Crystal	Case	Theory	Remark	Result
amorphous In-Ga-Zn oxide (In:Ga:Zn = 2:1:1)	In atom (bonded to 6 O; 3.38 Å from the defect) at interstitial H (charge -1; as H on metal; nearest metals In at 1.8 Å, Zn at 1.9 Å, Zn at 1.9 Å, Zn at 2.3 Å and Ga at 3.2 Å)	LAK on r2SCAN geometries	such values missed their lab check, which had only other elements; a learned potential made the glass; usually not the lowest form at this charge	¹¹⁵In quadrupolar coupling constant C_Q -103 MHz
amorphous multicomponent oxide with In, Ga and Zn cations in a mole ratio of 1:3:6	In atom (bonded to 5 O; 3.87 Å from the defect) at an O vacancy (charge 0; the missing O was bonded to 1 Ga and 3 Zn; nearest metals Zn at 1.5 Å, Ga at 1.5 Å, Zn at 2.0 Å, Zn at 2.3 Å and Zn at 3.4 Å)	r2SCAN	such values missed their lab check, which had only other elements; a learned potential made the glass	¹¹⁵In quadrupolar coupling constant C_Q 173 MHz; asymmetry parameter η of the electric field gradient tensor 0.84
melt-quenched amorphous InGaZnO<sub>4</sub> (quench rate 270 K/ps)	In atom (bonded to 6 O; 3.91 Å from the defect) at an O vacancy holding one H (charge -1; as H on metal; the missing O was bonded to 2 In, 1 Ga and 1 Zn; nearest metals Ga at 1.8 Å, Zn at 1.9 Å, In at 2.3 Å, In at 3.5 Å and In at 3.6 Å)	HSE06 on r2SCAN geometries	such values missed their lab check, which had only other elements; a learned potential made the glass; metals trap two of the electrons, and in HSE06 such forms are almost never as stable as charge +1; includes a lasting rearrangement of the glass	¹¹⁵In quadrupolar coupling constant C_Q -141 MHz
In<sub>2</sub>O<sub>3</sub> in the amorphous phase	In atom (bonded to 5 O; 3.74 Å from the defect) at an O vacancy holding one H (charge +1; as H on metal; the missing O was bonded to 3 In; nearest metals In at 1.9 Å, In at 2.3 Å, In at 2.4 Å, In at 3.4 Å and In at 4.0 Å)	LAK on r2SCAN geometries	such values missed their lab check, which had only other elements; a learned potential made the glass	¹¹⁵In quadrupolar coupling constant C_Q -88 MHz
amorphous In-Zn mixed oxide with a molar In-to-Zn ratio of 2:1	In atom (bonded to 5 O; 3.04 Å from the defect) at interstitial H (charge -1; as H on metal; nearest metals In at 1.8 Å, In at 1.9 Å, Zn at 2.9 Å, In at 3.0 Å and Zn at 3.4 Å)	LAK on r2SCAN geometries	such values missed their lab check, which had only other elements; a learned potential made the glass; usually not the lowest form at this charge	¹¹⁵In quadrupolar coupling constant C_Q 107 MHz
amorphous In-Ga-Zn oxide (In:Ga:Zn = 2:1:3)	In atom (bonded to 6 O; 2.74 Å from the defect) (the higher in coupling of 2 such) at interstitial H (charge -1; as a hydroxyl; nearest metals Zn at 2.4 Å, Ga at 2.5 Å, In at 2.7 Å, In at 2.7 Å and In at 2.7 Å)	r2SCAN	such values missed their lab check, which had only other elements; a learned potential made the glass; metals trap two of the electrons, and in HSE06 such forms are almost never as stable as charge +1; includes a lasting rearrangement of the glass	¹¹⁵In quadrupolar coupling constant C_Q 117 MHz; asymmetry parameter η of the electric field gradient tensor 0.75
amorphous multicomponent oxide with In, Ga and Zn cations in a mole ratio of 10:1:1	In atom (bonded to 6 O; 3.82 Å from the defect) at interstitial H (charge +1; as a hydroxyl; nearest metals Zn at 2.2 Å, In at 2.5 Å, In at 2.6 Å, In at 2.7 Å and In at 2.9 Å)	HSE06 on r2SCAN geometries	such values missed their lab check, which had only other elements; a learned potential made the glass	¹¹⁵In quadrupolar coupling constant C_Q -248 MHz
amorphous multicomponent oxide with In, Ga and Zn cations in a mole ratio of 4:2:3	In atom (bonded to 6 O at 2.09 to 2.25 Å) (the lower in coupling of 2 such), defect-free, quenched sample 2	HSE06 on r2SCAN geometries	such values missed their lab check, which had only other elements; a learned potential made the glass	¹¹⁵In quadrupolar coupling constant C_Q 90 MHz
amorphous In-Ga mixed oxide with a molar In-to-Ga ratio of 3:1	In atom (bonded to 6 O; 2.89 Å from the defect) at interstitial H (charge +1; as a hydroxyl; nearest metals In at 2.5 Å, In at 2.6 Å, In at 2.8 Å, In at 2.9 Å and In at 2.9 Å)	r2SCAN	such values missed their lab check, which had only other elements; a learned potential made the glass; the sign means little, as η is near 1	¹¹⁵In quadrupolar coupling constant C_Q -187 MHz; asymmetry parameter η of the electric field gradient tensor 0.96
amorphous In-Zn oxide (In:Zn = 1:2)	In atom (bonded to 5 O; to 6 O without the defect; 4.00 Å from the defect) at interstitial H (charge -1; as H on metal; nearest metals Zn at 1.6 Å, Zn at 1.8 Å, Zn at 2.3 Å, Zn at 3.1 Å and In at 3.3 Å)	LAK on r2SCAN geometries	such values missed their lab check, which had only other elements; a learned potential made the glass; usually not the lowest form at this charge; includes a lasting rearrangement of the glass	¹¹⁵In quadrupolar coupling constant C_Q 172 MHz
amorphous multicomponent oxide with In, Ga and Zn cations in a mole ratio of 3:1:2	In atom (bonded to 5 O; 3.55 Å from the defect) at interstitial H (charge -1; as H on metal; nearest metals In at 1.7 Å, Ga at 2.9 Å, In at 3.0 Å, In at 3.4 Å and In at 3.4 Å)	HSE06 on r2SCAN geometries	such values missed their lab check, which had only other elements; a learned potential made the glass; usually not the lowest form at this charge	¹¹⁵In quadrupolar coupling constant C_Q 136 MHz
amorphous multicomponent oxide with In, Ga and Zn cations in a mole ratio of 4:1:1	In atom (bonded to 6 O at 2.09 to 2.27 Å), defect-free, quenched sample 3	LAK on r2SCAN geometries	such values missed their lab check, which had only other elements; a learned potential made the glass	¹¹⁵In quadrupolar coupling constant C_Q 173 MHz
amorphous In-Zn mixed oxide with a molar In-to-Zn ratio of 1:1	In atom (bonded to 5 O; 2.10 Å from the defect) at an O vacancy (charge +2; the missing O was bonded to 2 In and 1 Zn; nearest metals In at 2.0 Å, In at 2.1 Å, Zn at 2.8 Å, Zn at 3.3 Å and Zn at 3.5 Å)	HSE06 on r2SCAN geometries	such values missed their lab check, which had only other elements; a learned potential made the glass; the sign means little, as η is near 1	¹¹⁵In quadrupolar coupling constant C_Q 222 MHz
amorphous multicomponent oxide with In, Ga and Zn cations in a mole ratio of 5:1:3	In atom (bonded to 5 O; 3.80 Å from the defect) at interstitial H (charge -1; as H on metal; nearest metals In at 2.0 Å, In at 2.1 Å, In at 2.3 Å, Zn at 2.8 Å and Ga at 3.4 Å)	HSE06 on r2SCAN geometries	such values missed their lab check, which had only other elements; a learned potential made the glass; usually not the lowest form at this charge	¹¹⁵In quadrupolar coupling constant C_Q -166 MHz
amorphous In-Zn oxide (In:Zn = 5:1)	In atom (bonded to 6 O; 3.58 Å from the defect) at an O vacancy (charge 0; the missing O was bonded to 3 In and 1 Zn; nearest metals In at 1.8 Å, Zn at 2.4 Å, In at 2.6 Å, In at 2.7 Å and In at 3.0 Å)	HSE06 on r2SCAN geometries	such values missed their lab check, which had only other elements; a learned potential made the glass; it may ionize in a larger cell	¹¹⁵In quadrupolar coupling constant C_Q -193 MHz
amorphous In-Ga-Zn oxide (In:Ga:Zn = 2:3:1)	In atom (bonded to 5 O at 2.04 to 2.30 Å), defect-free, quenched sample 2	HSE06 on r2SCAN geometries	such values missed their lab check, which had only other elements; a learned potential made the glass	¹¹⁵In quadrupolar coupling constant C_Q -263 MHz
amorphous In-Ga-Zn oxide (In:Ga:Zn = 2:1:2)	In atom (bonded to 6 O; 3.55 Å from the defect) at an O vacancy (charge 0; the missing O was bonded to 2 In and 2 Zn; nearest metals Zn at 1.8 Å, In at 1.9 Å, Zn at 2.2 Å, In at 2.5 Å and In at 2.9 Å)	LAK on r2SCAN geometries	such values missed their lab check, which had only other elements; a learned potential made the glass; it may ionize in a larger cell	¹¹⁵In quadrupolar coupling constant C_Q 138 MHz